Calculated properties

[HSE06 hybrid DFT] ZnInLaTeSe2 [No. 6]: average nearest-neighbor distance for tellurium atoms = 2.679 angstrom, average nearest-neighbor distance for selenium atoms = 2.739 angstrom
[DFT-LDA] (001) Al2CuPd6 surface [No. 69], slab thickness = 6.1 Å (remark: doubtful: it includes the strain energy of another functional's geometry): surface energy = 1.97 J/m²
[MACE-MPA-0 (machine-learned potential)] Ca2CoNi3As4 [P-4m2], neutral Co-on-As antisite (site 1 of 3), 30-atom cell, from the pure elements: ΔE_f = 1.23 eV
[HSE12] WAgCu [I4mm]: density of states within about 0.2 eV of the Fermi energy = 0.422 states/eV per atom, average v_F = 6.281 10⁵ m/s
[SCAN+rVV10] (111) AlY3 surface [No. 221], slab thickness = 10.9 Å: work function = 3.57 eV
[DFT (PBEsol)] IrPbNaH6 [No. 216] (remark: doubtful): m_h* (harmonic average over directions) = 2.223 m_0
[r²SCAN+rVV10] (11-20) Cr3N surface [No. 182], slab thickness = 11.5 Å: work function = 3.74 eV
[PBEsol+SOC] Ra2LaOsO6 [Fm-3m], (110) surface, 6.1 Å film (remark: not the ground state; doubtful: it includes the strain energy of another functional's geometry): surface energy = 1.07 J/m²
[HSE06 hybrid DFT] (100) Ac2MgO4 surface [No. 139], slab thickness = 9.8 Å: conduction band minimum below the vacuum level = 1.39 eV
[TM] Ir3Ru [No. 139], Fe-for-Ir substitution (site 2 of 2), 1 in every 24 substituted: density of states within about 0.4 eV of the Fermi energy = 0.908 states/eV per atom, degree of spin polarisation around E_F = -0.50 %, max. atomic spin moment m_s = 2.665 μ_B
[HSE06+D3(BJ)] PdPt2Se6 [No. 162], free-standing 2D crystal, N = 2 layers: conduction band minimum below the vacuum level = 4.73 eV
[DFT (PBEsol)] ordered In0.5Ga0.5As0.5Sb0.5 [No. 99]: density of states within about 0.4 eV of the Fermi energy = 0.396 states/eV per atom
[HSE06 hybrid DFT] SnPbTe2 [No. 160]: computed largest gap near E_F = 0.763 eV, computed energy of the lowest unoccupied state relative to the highest occupied state = 0.763 eV
[r²SCAN+SOC] GaAlPdPtZr2 [No. 38] (remark: doubtful: it includes the strain energy of another functional's geometry): alloy formation enthalpy from the P-6m2 parent compounds Zr2PtPdGa2 and Zr2PtPdAl2 = 10.65 meV atom⁻¹
[DFT (PBEsol)] Ga3CuPt2 [No. 167], neutral Cu antisite on the Ga site, calculated in a cell of 24 atoms: density of states within about 0.4 eV of the Fermi energy = 0.338 states/eV per atom
[HISS] Ca2Mg2Cu [R-3m]: computed bandgap energy = 0.00 eV
[HSE06 hybrid DFT] 2H-NiBaO3 [No. 194], Al-for-Ni substitution, 1 in every 6 substituted: substitutional energy = -3.36 eV
[DFT (PBEsol)] MnCrNb2 [No. 225]: atomic volume = 14.1 Å3/atom
[WC] Mg2GeSi2O8 [No. 12] (remark: doubtful: it includes the strain energy of another functional's geometry): formation energy from the elements = -2.51 eV atom⁻¹
[HSE06 hybrid DFT] (100) TlHBr2 surface [No. 140], slab thickness = 3.7 Å: computed bandgap energy = 4.02 eV
[HSE06 hybrid DFT] (001) GaYF6 surface [No. 225], slab thickness = 8.1 Å: surface energy = 0.64 J/m²
[r2SCAN meta-GGA] SrBiO3 [R3]: C44 = 41.18 GPa, Voigt-Reuss-Hill Poisson ratio ν_VRH = 0.329, polycrystalline P-wave velocity = 4.566 km/s, transverse acoustic velocity v_T in polycrystalline form = 2.304 km/s, Debye temperature Θ_D from the average sound velocity = 301.9 K
[r2SCAN meta-GGA] (100) CrNa2O4 surface [No. 121], slab thickness = 13.8 Å: surface energy = 0.31 J/m²
[r2SCAN meta-GGA] ordered Cd0.75Zn0.25S0.25Se0.75 [No. 6], neutral missing Zn atom, vs. pure elements, 32 atoms/cell: ΔE_f = 3.80 eV
[r²SCAN+rVV10] ZnCdGeO4 [No. 8]: formation energy from the elements = -1.60 eV atom⁻¹
[HSE06 hybrid DFT] W2Ag2O7 [No. 2], Mo-for-W substitution (5-fold site), 1 in every 8 substituted: computed largest gap near E_F = 3.411 eV, computed energy of the lowest unoccupied state relative to the highest occupied state = 3.411 eV
[HSE06 hybrid DFT] Hf6PdIn2 [P-62m], neutral In-on-Hf antisite (13-fold site), 27-atom cell: density of states within about 0.4 eV of the Fermi energy = 0.567 states/eV per atom
[HSE06 hybrid DFT] Zn6SeTe5 [Cm], Al substituting for Zn (site 3 of 6), 1 in 18: computed largest gap near E_F = 1.806 eV, computed energy of the lowest unoccupied state relative to the highest occupied state = 0.000 eV
[r²SCAN+SOC] BiSn2Ba3O9 [No. 164]: density of states within about 0.4 eV of the Fermi energy = 0.086 states/eV per atom
[optPBE-vdW] Mg3Y3RhPd2 [P-62m]: density of states within about 0.2 eV of the Fermi energy = 0.727 states/eV per atom
[r2SCAN meta-GGA] Co8NbZr3 [No. 8], neutral Zr antisite on the Co site (site 4 of 4), calculated in a cell of 36 atoms: largest atomic shift in the host crystal = 0.205 angstrom
[r2SCAN meta-GGA] Bi2In3La [No. 15]: atomic volume = 29.5 Å3/atom